First-principles data

When rhombohedral Al2Ru3MnZr6O2 (space group No. 166) is calculated with r2SCAN, the energy of formation is -1.28 eV per atom. We ran r2SCAN on orthorhombic GaSi3N5 (space group No. 33) and found that its energy of formation is -1.09 eV per atom. When orthorhombic ZrSi3 (space group No. 63) is calculated with r2SCAN, the energy of formation is -0.45 eV per atom. When rhombohedral W28Ti21C34 (space group No. 146) is calculated with r2SCAN, the energy of formation is -0.56 eV per atom. We ran rev-vdW-DF2 on trigonal GaNiS2 (space group No. 164) and found that its energy of formation is -0.51 eV per atom. When tetragonal Al2PdMn (space group No. 139) is calculated with r2SCAN, the energy of formation is -0.54 eV per atom. When monoclinic Y2Sr3Si3 (space group No. 15) is calculated with r2SCAN, the energy of formation is -0.56 eV per atom. We ran r2SCAN+U on DyNiPtO4 (space group P2) and found that its energy of formation is -1.77 eV per atom. We ran r2SCAN+rVV10 on monoclinic ErYO6Se (space group No. 15) and found that its energy of formation is -2.62 eV per atom. When GaTiSbO6 (space group Imm2) is calculated with r2SCAN+rVV10, the energy of formation is -2.38 eV per atom. We ran r2SCAN+rVV10 on tetragonal SrI2Br4 (space group No. 140) and found that its energy of formation is -1.00 eV per atom. We ran r2SCAN on orthorhombic MnTaSi2 (space group No. 71) and found that its energy of formation is -0.45 eV per atom. When rhombohedral aluminium sulphide (space group No. 167) is calculated with r2SCAN, the energy of formation is -1.21 eV per atom. When Al2S3 (P61) is measured, the formation enthalpy is -172.9 kcal/mol, or -1.5 eV/atom (298 K, combustion microbomb calorimetry). We ran r2SCAN+rVV10 on Ag2ZnSnS3 (space group Ama2) and found that its energy of formation is -0.46 eV per atom. We ran r2SCAN+rVV10 on monoclinic FeZnBi2Te5 (space group No. 10) and found that its energy of formation is -0.23 eV per atom. We ran r2SCAN+U on inverse spinel nickel manganite (space group No. 91) and found that its energy of formation is -1.81 eV per atom.